We ran scalar-relativistic CCSD(T) on the calcium–lutetium neutral-atom pair in isolation (ΔE = E_pair − ΣE_atom, lowest electronic state identified) (remark: not checked against measurements) and found that its interatomic potential at 1 Å is 140.5 eV, its interatomic potential at 1.1 Å is 92.43 eV, its interatomic potential at 1.2 Å is 62.64 eV, its interatomic potential at 1.3 Å is 43.46 eV, its interatomic potential at 1.4 Å is 30.35 eV and its interatomic potential at 1.5 Å is 21.43 eV. We ran scalar-relativistic LDA on an isolated pair of neutral Cl and Ir atoms (lowest electronic state found, relative to the separate atoms) (remark: not checked against measurements; lacks spin-orbit coupling, which matters here) and found that its interatomic potential at 1 Å is 126.8 eV, its interatomic potential at 1.1 Å is 76.38 eV, its interatomic potential at 1.2 Å is 45.51 eV, its interatomic potential at 1.3 Å is 26.17 eV, its interatomic potential at 1.4 Å is 13.89 eV and its interatomic potential at 1.5 Å is 6.092 eV.